Computed values

SiMe3(NHSiMe3) adsorbed on amorphous SiO2 with 4.1 F per nm², intact molecule, surface coverage 0.69 nm^-2 | r²SCAN+rVV10 (remark: one small patch, and a learned potential made the glass; the surface is metastable, as it has a lower form) | minimum nonbonded H(ads)···O(surf) distance: 2.41 Å